Relaxed structures from a DFT study of interstitial Zn at the Ga core of the Lomer edge dislocation in GaAs (F-43m)

They can include metastable forms and reference structures, such as a clean host or a free molecule. Learned potentials proposed many of the starting structures, and made any amorphous part.

The defect in the dipole's cell (As280Ga280Zn, charge +2), relaxed in r2SCAN:
561
Lattice="19.9079 -20.1493 -2.0116 19.9108 20.1493 1.9971 0 0 16.0337" pbc="T T T"
Ga 19.898 -18.013 -0.008
As 21.971 -16.556 -0.009
As 18.044 -16.507 -0.008
Ga 24.425 -12.279 -0.01
Ga 20.434 -12.247 -0.008
Ga 16.543 -12.138 -0.006
Ga 12.632 -11.975 -0.005
As 26.509 -10.883 -0.01
As 18.53 -10.75 -0.007
As 22.45 -10.811 -0.01
As 10.618 -10.669 -0.004
As 14.638 -10.673 -0.006
Ga 8.635 -6.676 -0.004
Ga 12.599 -6.674 -0.006
Ga 16.5 -6.564 -0.006
Ga 20.376 -6.48 -0.009
Ga 24.387 -6.472 -0.01
Ga 28.473 -6.372 -0.011
Ga 32.579 -6.364 -0.012
As 10.616 -5.359 -0.006
As 6.724 -5.229 -0.006
As 14.505 -5.222 -0.005
As 18.362 -5.042 -0.009
As 22.328 -5.035 -0.01
As 26.363 -4.976 -0.011
As 34.689 -4.971 -0.013
As 30.525 -4.85 -0.012
Ga 9.392 -1.256 0.009
Ga 11.831 -1.231 0.004
Ga 5.457 -0.893 -0.029
Ga 15.709 -0.85 -0.013
Ga 1.495 -0.761 -0.004
Ga 19.737 -0.769 -0.013
Ga 23.751 -0.706 -0.01
Ga 37.3 -0.702 -0.015
Ga 27.831 -0.62 -0.011
Ga 33.223 -0.617 -0.013
As 19.525 -19.41 2
Ga 18.28 -15.094 1.997
Ga 22.237 -15.142 2
As 20.318 -13.667 1.998
As 24.33 -13.73 1.997
As 16.472 -13.513 1.999
Ga 18.53 -9.359 1.998
Ga 22.456 -9.366 1.995
Ga 26.503 -9.392 1.996
Ga 30.526 -9.379 1.997
Ga 10.618 -9.33 2
Ga 14.627 -9.33 1.998
As 8.609 -8.014 2.001
As 12.625 -8.012 1.999
As 16.579 -7.93 1.998
As 20.473 -7.901 1.996
As 24.468 -7.932 1.994
As 28.51 -7.871 1.995
Ga 10.616 -4.034 2
Ga 6.829 -3.88 2.001
Ga 14.389 -3.866 1.999
Ga 18.177 -3.638 1.997
Ga 22.151 -3.608 1.995
Ga 26.233 -3.521 1.994
Ga 34.819 -3.517 1.992
Ga 30.527 -3.355 1.993
As 8.778 -2.527 2
As 12.44 -2.51 2
As 5.086 -2.248 2.002
As 16.124 -2.225 1.998
As 20.068 -2.163 1.997
As 24.073 -2.123 1.995
As 36.976 -2.12 1.991
As 28.231 -2.022 1.994
As 32.82 -2.02 1.992
Ga 7.533 1.623 2.002
Ga 13.226 1.836 1.999
Ga 17.371 2.009 1.997
Ga 3.92 2.068 2.003
Ga 21.243 2.133 1.996
Ga 25.151 2.203 1.996
Ga 35.902 2.206 1.99
Ga 28.797 2.685 1.994
Ga 32.255 2.685 1.992
As 10.824 3.144 2
As 6.071 3.516 2.002
As 15.135 3.492 1.999
As 19.162 3.604 1.997
As 23.097 3.641 1.996
As 26.778 3.938 1.994
As 34.273 3.939 1.992
As 30.526 4.283 1.993
Zn 12.769 4.62 1.999
Ga 8.591 7.725 2.001
Ga 12.642 7.815 2
Ga 16.731 7.889 1.998
Ga 20.716 7.904 1.997
Ga 24.605 8.011 1.995
Ga 28.515 8.174 1.994
As 10.598 9.264 2
As 14.658 9.296 1.999
As 18.704 9.348 1.998
As 22.618 9.4 1.995
As 26.508 9.475 1.994
Ga 24.64 13.581 1.993
Ga 16.76 13.689 1.998
Ga 20.764 13.668 1.996
As 18.817 15.12 1.996
As 22.775 15.099 1.993
Ga 19.929 -18.007 4.002
As 22.024 -16.565 4.002
As 18.062 -16.509 4.001
Ga 24.424 -12.278 4.003
Ga 20.434 -12.246 4.002
Ga 16.542 -12.138 4.003
Ga 12.632 -11.975 4.004
As 26.512 -10.886 3.998
As 22.45 -10.809 4
As 10.618 -10.669 4.005
As 14.638 -10.673 4.003
As 18.529 -10.75 4.003
Ga 8.635 -6.676 4.006
Ga 12.599 -6.674 4.004
Ga 16.5 -6.564 4.003
Ga 20.375 -6.48 4.001
Ga 24.387 -6.472 3.999
Ga 28.472 -6.372 4
Ga 32.579 -6.366 4.001
As 10.616 -5.359 4.006
As 6.725 -5.229 4.008
As 14.505 -5.222 4.004
As 18.362 -5.042 4.002
As 22.328 -5.035 4.001
As 26.362 -4.976 3.999
As 34.689 -4.971 3.997
As 30.525 -4.85 3.998
Ga 9.392 -1.256 3.99
Ga 11.831 -1.231 3.996
Ga 5.458 -0.892 4.033
Ga 15.709 -0.85 4.009
Ga 1.496 -0.76 4.011
Ga 19.737 -0.769 4.007
Ga 23.751 -0.706 4.001
Ga 37.3 -0.702 3.996
Ga 27.831 -0.62 3.999
Ga 33.223 -0.617 3.997
As 13.518 0.512 4.03
As 3.628 0.674 4.017
As 17.591 0.663 4.029
As 21.61 0.738 4.003
As 25.637 0.816 4.001
As 35.414 0.819 3.995
As 29.284 1.348 3.998
As 31.768 1.349 3.997
Ga 6.373 4.915 4.038
Ga 18.92 5.01 4.014
Ga 22.87 5.053 4.002
Ga 26.688 5.309 3.999
Ga 34.369 5.31 3.996
Ga 30.529 5.582 3.997
As 8.569 6.211 4
As 12.678 6.267 4.035
As 16.844 6.447 4.009
As 20.835 6.485 4.003
As 24.675 6.636 4
As 28.52 6.842 3.998
As 32.536 6.843 3.997
Ga 14.646 10.787 4.008
Ga 18.691 10.79 4.006
Ga 22.615 10.791 4
Ga 26.519 10.818 3.999
As 16.684 12.23 4.004
As 20.672 12.25 4.002
As 24.566 12.218 3.999
As 12.63 12.286 4.005
Ga 18.991 16.548 4.002
Ga 22.948 16.5 4.001
As 21.07 17.989 4.001
As 7.659 0.443 4.082
Ga 10.6 4.652 4.063
Ga 14.929 4.929 4.062
As 19.543 -19.406 6.006
Ga 18.284 -15.094 6.006
Ga 22.246 -15.14 6.006
As 20.322 -13.67 6.005
As 24.337 -13.734 6.004
As 16.474 -13.514 6.007
Ga 18.53 -9.358 6.007
Ga 22.455 -9.365 6.005
Ga 26.503 -9.393 6.004
Ga 30.526 -9.387 6.008
Ga 10.618 -9.329 6.009
Ga 14.627 -9.33 6.007
As 8.61 -8.013 6.011
As 12.625 -8.012 6.009
As 16.578 -7.929 6.007
As 20.473 -7.9 6.006
As 24.468 -7.932 6.003
As 28.511 -7.873 6.002
Ga 10.617 -4.025 6.008
Ga 6.844 -3.87 6.01
Ga 14.385 -3.862 6.006
Ga 18.175 -3.635 6.008
Ga 22.149 -3.607 6.006
Ga 26.232 -3.521 6.003
Ga 34.821 -3.516 6.002
Ga 30.526 -3.355 6.002
As 8.787 -2.509 6.009
As 12.441 -2.501 6.004
As 5.091 -2.25 6.04
As 16.122 -2.224 6.015
As 20.066 -2.162 6.013
As 24.071 -2.122 6.006
As 36.979 -2.119 6.001
As 28.23 -2.022 6.003
As 32.821 -2.02 6.001
Ga 8.136 1.922 6.029
Ga 13.062 1.91 6.018
Ga 4.015 2.085 6.015
Ga 17.214 2.094 6.017
Ga 21.215 2.14 6.007
Ga 25.142 2.205 6.005
Ga 35.913 2.207 5.999
Ga 28.795 2.685 6.002
Ga 32.259 2.686 6.001
As 10.617 3.093 6.021
As 6.206 3.467 6.021
As 15.01 3.458 6.027
As 19.119 3.585 6.012
As 23.081 3.638 6.006
As 26.774 3.937 6.003
As 34.279 3.938 6
As 30.527 4.282 6.001
Ga 8.595 7.717 6.016
Ga 16.734 7.884 6.026
Ga 20.716 7.905 6.01
Ga 24.605 8.011 6.005
Ga 28.515 8.174 6.003
As 10.611 9.252 6.008
As 14.661 9.296 6.016
As 18.704 9.348 6.011
As 22.619 9.401 6.005
As 26.509 9.475 6.004
Ga 24.64 13.581 6.005
Ga 16.76 13.689 6.01
Ga 20.764 13.668 6.008
As 18.817 15.121 6.008
As 22.775 15.099 6.008
Ga 12.661 7.802 6.1
Ga 19.938 -18.005 8.009
As 22.033 -16.565 8.008
As 18.067 -16.51 8.009
Ga 24.425 -12.28 8.007
Ga 20.435 -12.247 8.009
Ga 16.543 -12.138 8.011
Ga 12.632 -11.975 8.012
As 26.509 -10.885 8.007
As 18.529 -10.75 8.01
As 22.45 -10.811 8.007
As 10.618 -10.67 8.013
As 14.638 -10.674 8.011
Ga 8.638 -6.673 8.014
Ga 12.599 -6.671 8.012
Ga 16.498 -6.562 8.011
Ga 20.374 -6.478 8.01
Ga 24.386 -6.472 8.008
Ga 28.473 -6.374 8.006
Ga 32.579 -6.367 8.006
As 10.618 -5.354 8.013
As 6.73 -5.225 8.016
As 14.503 -5.219 8.011
As 18.361 -5.041 8.012
As 22.327 -5.034 8.01
As 26.362 -4.976 8.007
As 34.69 -4.971 8.005
As 30.525 -4.85 8.006
Ga 9.4 -1.236 8.012
Ga 11.834 -1.234 8.012
Ga 5.535 -0.828 8.02
Ga 15.69 -0.825 8.012
Ga 1.522 -0.749 8.017
Ga 19.711 -0.75 8.011
Ga 23.743 -0.702 8.008
Ga 37.311 -0.698 8.003
Ga 27.828 -0.618 8.007
Ga 33.227 -0.616 8.005
As 7.742 0.523 8.02
As 13.488 0.531 8.017
As 3.662 0.688 8.02
As 17.567 0.689 8.015
As 21.599 0.742 8.01
As 25.631 0.817 8.009
As 35.422 0.82 8.003
As 29.284 1.348 8.006
As 31.769 1.349 8.005
Ga 10.604 4.637 8.02
Ga 6.388 4.917 8.023
Ga 14.85 4.921 8.022
Ga 18.901 5.012 8.015
Ga 22.862 5.054 8.01
Ga 26.685 5.308 8.007
Ga 34.371 5.309 8.004
Ga 30.528 5.581 8.005
As 8.576 6.212 8.016
As 12.658 6.21 8.021
As 16.809 6.418 8.015
As 20.824 6.48 8.011
As 24.671 6.634 8.008
As 28.519 6.84 8.006
As 32.537 6.841 8.005
Ga 14.649 10.782 8.025
Ga 18.693 10.791 8.016
Ga 22.616 10.792 8.01
Ga 26.52 10.818 8.009
As 16.685 12.23 8.015
As 24.567 12.217 8.01
As 12.631 12.282 8.014
As 20.673 12.25 8.013
Ga 22.951 16.501 8.018
Ga 18.995 16.551 8.012
As 21.075 17.991 8.014
As 19.543 -19.406 10.013
Ga 18.284 -15.094 10.013
Ga 22.246 -15.14 10.011
As 20.322 -13.67 10.012
As 24.337 -13.734 10.01
As 16.474 -13.514 10.015
Ga 18.529 -9.357 10.014
Ga 22.455 -9.366 10.011
Ga 26.503 -9.393 10.009
Ga 30.526 -9.388 10.003
Ga 10.619 -9.33 10.016
Ga 14.626 -9.329 10.015
As 8.612 -8.013 10.018
As 12.625 -8.011 10.016
As 16.577 -7.928 10.015
As 20.473 -7.901 10.013
As 24.468 -7.933 10.011
As 28.511 -7.874 10.01
Ga 10.617 -4.022 10.017
Ga 6.846 -3.865 10.018
Ga 14.388 -3.861 10.016
Ga 18.17 -3.629 10.014
Ga 22.144 -3.602 10.012
Ga 26.23 -3.52 10.01
Ga 34.824 -3.515 10.008
Ga 30.527 -3.354 10.009
As 8.789 -2.506 10.017
As 12.443 -2.505 10.017
As 5.115 -2.221 10.02
As 16.117 -2.215 10.015
As 20.059 -2.154 10.014
As 24.068 -2.121 10.012
As 36.984 -2.117 10.007
As 28.229 -2.021 10.011
As 32.824 -2.019 10.009
Ga 8.17 1.913 10.018
Ga 13.055 1.918 10.015
Ga 4.037 2.096 10.02
Ga 17.195 2.099 10.014
Ga 21.206 2.144 10.013
Ga 25.139 2.206 10.013
Ga 35.917 2.208 10.007
Ga 28.795 2.685 10.01
Ga 32.259 2.686 10.009
As 10.617 3.106 10.017
As 6.229 3.466 10.018
As 15.001 3.468 10.015
As 19.109 3.584 10.014
As 23.077 3.638 10.013
As 26.773 3.936 10.011
As 34.281 3.937 10.009
As 30.527 4.282 10.01
Ga 8.597 7.725 10.017
Ga 12.637 7.74 10.016
Ga 16.719 7.877 10.015
Ga 20.711 7.904 10.014
Ga 24.603 8.01 10.012
Ga 28.515 8.173 10.011
As 10.615 9.247 10.017
As 14.637 9.274 10.016
As 18.695 9.34 10.015
As 22.616 9.398 10.013
As 26.508 9.474 10.012
Ga 24.646 13.584 10.013
Ga 16.764 13.692 10.017
Ga 20.768 13.671 10.017
As 18.821 15.123 10.016
As 22.78 15.101 10.021
Ga 19.929 -18.007 12.017
As 22.024 -16.565 12.015
As 18.062 -16.509 12.017
Ga 24.424 -12.278 12.011
Ga 20.434 -12.246 12.015
Ga 16.542 -12.138 12.018
Ga 12.632 -11.975 12.02
As 26.512 -10.887 12.015
As 22.45 -10.81 12.015
As 10.618 -10.67 12.021
As 14.638 -10.673 12.019
As 18.529 -10.749 12.018
Ga 8.638 -6.673 12.021
Ga 12.599 -6.671 12.019
Ga 16.498 -6.562 12.019
Ga 20.374 -6.479 12.016
Ga 24.386 -6.472 12.014
Ga 28.472 -6.372 12.012
Ga 32.58 -6.366 12.009
As 10.617 -5.354 12.021
As 6.729 -5.226 12.02
As 14.503 -5.219 12.021
As 18.361 -5.042 12.015
As 22.327 -5.034 12.015
As 26.362 -4.976 12.014
As 34.69 -4.971 12.011
As 30.525 -4.85 12.013
Ga 9.4 -1.236 12.022
Ga 11.834 -1.234 12.022
Ga 5.535 -0.829 12.019
Ga 15.69 -0.825 12.017
Ga 1.522 -0.749 12.024
Ga 19.711 -0.75 12.016
Ga 23.743 -0.703 12.016
Ga 37.311 -0.698 12.011
Ga 27.828 -0.618 12.014
Ga 33.227 -0.616 12.012
As 7.742 0.523 12.018
As 13.488 0.531 12.014
As 3.662 0.688 12.021
As 17.567 0.689 12.013
As 21.599 0.742 12.015
As 25.632 0.817 12.016
As 35.422 0.82 12.011
As 29.285 1.348 12.014
As 31.769 1.349 12.013
Ga 10.604 4.637 12.014
Ga 6.388 4.917 12.014
Ga 14.85 4.921 12.009
Ga 18.901 5.012 12.013
Ga 22.862 5.054 12.016
Ga 26.686 5.308 12.015
Ga 34.371 5.309 12.013
Ga 30.529 5.581 12.014
As 8.576 6.211 12.019
As 12.657 6.21 12.012
As 16.809 6.418 12.015
As 20.824 6.48 12.017
As 24.671 6.634 12.016
As 28.519 6.84 12.015
As 32.537 6.841 12.013
Ga 14.649 10.781 12.008
Ga 18.692 10.789 12.014
Ga 22.617 10.791 12.015
Ga 26.521 10.818 12.015
As 16.685 12.23 12.017
As 20.672 12.247 12.016
As 24.568 12.217 12.015
As 12.63 12.281 12.019
Ga 22.971 16.519 12.018
Ga 19.003 16.554 12.019
As 21.085 17.997 12.018
Ga 12.661 7.802 13.933
As 19.525 -19.41 14.019
Ga 18.28 -15.094 14.021
Ga 22.237 -15.142 14.016
As 20.317 -13.667 14.02
As 24.33 -13.73 14.017
As 16.472 -13.513 14.023
Ga 18.53 -9.358 14.022
Ga 22.456 -9.366 14.019
Ga 26.503 -9.392 14.016
Ga 30.526 -9.379 14.014
Ga 10.618 -9.329 14.025
Ga 14.627 -9.33 14.023
As 8.61 -8.014 14.025
As 12.625 -8.012 14.023
As 16.578 -7.93 14.023
As 20.473 -7.901 14.021
As 24.468 -7.932 14.019
As 28.51 -7.871 14.017
Ga 10.617 -4.025 14.026
Ga 6.844 -3.871 14.025
Ga 14.385 -3.862 14.026
Ga 18.175 -3.635 14.019
Ga 22.149 -3.607 14.018
Ga 26.232 -3.521 14.018
Ga 34.821 -3.516 14.016
Ga 30.527 -3.355 14.017
As 8.787 -2.51 14.025
As 12.44 -2.501 14.03
As 5.09 -2.251 13.999
As 16.122 -2.224 14.014
As 20.066 -2.162 14.014
As 24.071 -2.123 14.019
As 36.978 -2.119 14.014
As 28.23 -2.022 14.018
As 32.821 -2.02 14.016
Ga 8.137 1.923 14.008
Ga 13.062 1.911 14.012
Ga 4.015 2.085 14.025
Ga 17.214 2.094 14.011
Ga 21.215 2.14 14.019
Ga 25.142 2.204 14.02
Ga 35.913 2.207 14.015
Ga 28.796 2.685 14.018
Ga 32.259 2.685 14.018
As 10.617 3.094 14.014
As 6.206 3.467 14.015
As 15.01 3.458 14.003
As 19.119 3.585 14.017
As 23.081 3.638 14.021
As 26.774 3.936 14.019
As 34.279 3.938 14.017
As 30.527 4.282 14.018
Ga 8.595 7.717 14.018
Ga 16.734 7.883 14.004
Ga 20.716 7.905 14.018
Ga 24.605 8.01 14.019
Ga 28.516 8.173 14.018
As 10.611 9.251 14.026
As 14.661 9.296 14.016
As 18.704 9.347 14.019
As 22.619 9.4 14.019
As 26.509 9.475 14.019
Ga 24.645 13.584 14.019
Ga 16.762 13.689 14.02
Ga 20.766 13.669 14.018
As 18.819 15.121 14.02
As 22.778 15.099 14.013
As 7.659 0.443 15.955
As 13.518 0.512 16
As 3.627 0.674 16.023
As 17.591 0.663 15.998
As 21.61 0.738 16.022
As 25.637 0.816 16.024
As 35.414 0.819 16.018
As 29.284 1.348 16.023
As 31.768 1.349 16.022
Ga 10.599 4.652 15.971
Ga 6.373 4.914 15.999
Ga 14.929 4.929 15.969
Ga 18.92 5.01 16.014
Ga 22.87 5.053 16.024
Ga 26.688 5.308 16.023
Ga 34.369 5.31 16.021
Ga 30.529 5.582 16.022
As 8.569 6.21 16.035
As 12.678 6.266 15.998
As 16.844 6.446 16.022
As 20.835 6.484 16.024
As 24.675 6.636 16.024
As 28.521 6.842 16.023
As 32.536 6.842 16.021
Ga 14.646 10.787 16.024
Ga 18.692 10.79 16.024
Ga 22.615 10.791 16.023
Ga 26.519 10.818 16.023
As 16.684 12.23 16.026
As 20.672 12.25 16.024
As 24.566 12.217 16.022
As 12.63 12.286 16.028
Ga 18.995 16.549 16.025
Ga 22.951 16.5 16.017
As 21.074 17.99 16.021
